{"formula": "Zr2SiGeO8", "sg": "I-4m2, no. 119", "xc": "SevenNet-0 (machine-learned potential)", "formation energy per atom [eV atom⁻¹]": -2.8}
{"formula": "Ti2HfC3", "sg": "Immm, no. 71", "xc": "PET-OMat-S (machine-learned potential)", "formation energy per atom [eV atom⁻¹]": -0.9}
{"formula": "TaAl2", "sg": "Cmcm, no. 63", "xc": "hybrid DFT (HSE06)", "remark": "doubtful: it includes the strain energy of another functional's geometry", "formation energy per atom [eV atom⁻¹]": -0.3}
{"formula": "Ir3InAl2", "sg": "P4/mmm, no. 123", "xc": "PET-OMat-S (machine-learned potential)", "formation energy per atom [eV atom⁻¹]": -0.7}
{"formula": "LuCoIn5", "sg": "P4/mmm", "xc": "MACE-MPA-0 (machine-learned potential)", "formation energy per atom [eV atom⁻¹]": -0.2}
{"formula": "Cs2NaTa3O9", "sg": "P-3m1", "xc": "DFT (LDA)", "formation energy per atom [eV atom⁻¹]": -2.9}
{"formula": "half-Heusler MgAuSn", "xc": "hybrid DFT (HSE06)", "formation energy per atom [eV atom⁻¹]": -0.4}
{"formula": "W3B2", "sg": "P4/mbm, no. 127", "xc": "r2SCAN+SOC", "formation energy per atom [eV atom⁻¹]": -0.3}
{"formula": "Cu3Sn2S2", "sg": "R-3m", "xc": "DFT (r2SCAN)", "formation energy per atom [eV atom⁻¹]": -0.1}
{"formula": "LiReCl6", "sg": "C2/m, no. 12", "xc": "BEEF-vdW", "formation energy per atom [eV atom⁻¹]": -1.0}
{"formula": "Cd3Zn2SSe4", "sg": "R3m", "xc": "DFT (r2SCAN)", "formation energy per atom [eV atom⁻¹]": -0.8}
{"formula": "VTi2Se4Te2", "sg": "C2/m, no. 12", "xc": "r2SCAN+rVV10", "formation energy per atom [eV atom⁻¹]": -1.0}
{"formula": "HgSb2S4", "sg": "C2/m, no. 12", "xc": "TPSS", "remark": "doubtful: it includes the strain energy of another functional's geometry", "formation energy per atom [eV atom⁻¹]": -0.2}
{"formula": "In4O5Te", "sg": "C2/m, no. 12", "xc": "r2SCAN+rVV10", "formation energy per atom [eV atom⁻¹]": -1.2}
{"formula": "SrPt3Ga2", "sg": "P6/mmm", "xc": "DFT (LDA)", "formation energy per atom [eV atom⁻¹]": -0.9}
{"formula": "Ta2NbWGe2Si6", "sg": "I4mm", "xc": "DFT (r2SCAN)", "formation energy per atom [eV atom⁻¹]": -0.3}
{"formula": "CaRhGa3", "sg": "I4mm, no. 107", "xc": "DFT-PBEsol", "formation energy per atom [eV atom⁻¹]": -0.5}
{"formula": "NbMoAl", "sg": "Imma, no. 74", "xc": "DFT-PBEsol", "formation energy per atom [eV atom⁻¹]": -0.2}
{"formula": "Ta2RuCN2", "sg": "Pm", "xc": "r2SCAN+SOC", "formation energy per atom [eV atom⁻¹]": -0.3}
{"formula": "InAu5Al", "sg": "P4/mmm", "xc": "DFT (LDA)", "remark": "doubtful: it includes the strain energy of another functional's geometry", "formation energy per atom [eV atom⁻¹]": -0.2}
{"formula": "NbVCl6", "sg": "I4/mmm, no. 139", "xc": "DFT-PBEsol", "remark": "not the ground state", "formation energy per atom [eV atom⁻¹]": -1.1}
{"formula": "TaIrCoAl", "sg": "P4mm, no. 99", "xc": "hybrid DFT (HSE06)", "remark": "doubtful: it includes the strain energy of another functional's geometry", "formation energy per atom [eV atom⁻¹]": -0.6}
{"formula": "Ba3BiO", "sg": "Pm-3m, no. 221", "xc": "DFT (r2SCAN)", "formation energy per atom [eV atom⁻¹]": -1.7}
{"formula": "niobium germanium carbide MAX phase", "sg": "P6_3/mmc, no. 194", "xc": "PET-OMat-S (machine-learned potential)", "formation energy per atom [eV atom⁻¹]": -0.6}
{"formula": "Sr2PdH4", "sg": "I4/mmm, no. 139", "xc": "DFT-PBEsol", "formation energy per atom [eV atom⁻¹]": -0.6}
{"formula": "Tl2GeS", "sg": "I-42d, no. 122", "xc": "PBEsol+D3(BJ)", "formation energy per atom [eV atom⁻¹]": 0.1}
{"formula": "LuAlBr4Cl2", "sg": "C2, no. 5", "xc": "DFT (LDA)", "remark": "doubtful: it includes the strain energy of another functional's geometry", "formation energy per atom [eV atom⁻¹]": -1.9}
{"formula": "Rb2NaP", "sg": "P6_3/mmc, no. 194", "xc": "SevenNet-l3i5 (machine-learned potential)", "formation energy per atom [eV atom⁻¹]": -0.2}
{"formula": "LaRhP", "sg": "I4_1md, no. 109", "xc": "optB88-vdW", "formation energy per atom [eV atom⁻¹]": -1.3}
{"formula": "ordered Sc0.8Ga0.2N", "sg": "Immm, no. 71", "xc": "DFT (r2SCAN)", "formation energy per atom [eV atom⁻¹]": -1.8}
{"formula": "Cd3HgS2Se2", "sg": "Pmm2, no. 25", "xc": "mBEEF", "formation energy per atom [eV atom⁻¹]": -0.6}
{"formula": "BaCo2Si2", "sg": "I4/mmm, no. 139", "xc": "DFT (r2SCAN)", "formation energy per atom [eV atom⁻¹]": -0.4}